Calculated properties

crystal & space group & case & theory & remark & result \\
\hline
Sr$_{2}$SeBr$_{2}$ & - & S$_{Br}$ in a sheet, 1-in-14 replacement & r2SCAN & - & total spin magnetic moment of the cell 1 μB; highest spin magnetic moment among all atomic sites 0.725 μB \\
WAlO$_{4}$ (tungsten aluminum oxide) & P2$_{1}$/c & - & HSE06 & - & DOS within ~0.4 eV of E$_{F}$ 0.316 states/eV per atom \\
Zr$_{4}$O (zirconium oxide) & R$\bar{3}$ & V$_{Zr}$[0] (14-fold site), in the zirconium-rich limit, using a cell of 30 atoms & r2SCAN & - & E$_{f}$ 2.94 eV \\
Cd4ZnSe2Te3 & R3m & - & optPBE-vdW & doubtful: the gap is so narrow that the bands may be inverted & effective mass of electrons 0.04 m₀ \\
InB$_{2}$NSb$_{2}$ & Cm & - & r2SCAN & - & atomic volume 17.6 Å³ per atom \\
Sr$_{5}$Pb$_{3}$F (strontium lead fluoride) & Fmmm & N$_{F}$, 1-in-4 replacement & PBEsol & - & energy of substitution 5.61 eV \\
Ag2CuInS4 & I-4 & - & r2SCAN & - & formation energy -0.33 eV/atom \\
ordered CdS$_{0.2}$Se$_{0.8}$ & Cm & - & Stillinger-Weber (force field) & - & atomic volume 27.1 Å³ per atom \\
ordered Ca$_{3}$Sn$_{0.5}$Si$_{0.5}$O & P4/mmm & - & PBE0 & doubtful: it includes the strain energy of another functional's geometry & formation energy referenced to the Pm$\bar{3}$m phases of Ca$_{3}$SnO and Ca$_{3}$SiO 3.915 meV/atom \\
Sc$_{8}$MnFeCu$_{6}$ intermetallic & Fmmm & - & N12 & doubtful: it includes the strain energy of another functional's geometry & formation energy referenced to the Pmmm phases of Sc$_{4}$FeCu$_{3}$ and Sc$_{4}$MnCu$_{3}$ 13.34 meV/atom \\
MoN (molybdenum nitride) & P3m1 & Bi$_{Mo}$, 1-in-18 replacement & r2SCAN+SOC & - & DOS within ~0.4 eV of E$_{F}$ 0.526 states/eV per atom \\
HfZrAuAg intermetallic & P4mm & (110) facet, film 4.9 angstroms in thickness & PBEsol & - & DOS within ~0.2 eV of E$_{F}$ 1.018 states/eV per atom \\